Simulation summary

Crystal  Symmetry  Case  Theory  Remark  Mean inverse phonon lifetime at 2 THz from defect-induced force-constant changes alone [ns⁻¹]  Mean inverse phonon lifetime at 3 THz from defect-induced force-constant changes alone [ns⁻¹]  Mean inverse phonon lifetime at 4 THz from defect-induced force-constant changes alone [ns⁻¹]  Mean inverse phonon lifetime at 6 THz from defect-induced force-constant changes alone [ns⁻¹]  Mean inverse phonon lifetime at 8 THz from defect-induced force-constant changes alone [ns⁻¹]  Mean inverse phonon lifetime at 12 THz from defect-induced force-constant changes alone [ns⁻¹]
4H-SiC  P63mc  W on Si's site, 4H polytype, quasi-cubic (k) Si site, charge +1, 1 unpaired electron, no free-carrier scattering, 1e20 defects/cm³  PBEsol (partly with r²SCAN force constants) + T-matrix and Boltzmann transport  the same calculation in r2SCAN missed its lab check on dopants that give free carriers; the defect's scattering is probably a little low; leaves out scattering by the defect's spin or reorientation; rough, as its electronic state depends on the k-points; the force constants are rough; sensitive to a small gap between the defect's levels  2.9  68  140  120  92  61